DFT results

We ran DFT (PBE) on the (11-20) surface plane of SrAs2O6 (#162) (slab thickness = 7.4 Å) and found that its electron affinity (EA) is 4.9 eV.